DFT results

SrAlInSnO6 [R3], +2% biaxial strain in the (11-20) plane / PET-OMat-S (machine-learned potential) / mean atomic volume 15 A^3/atom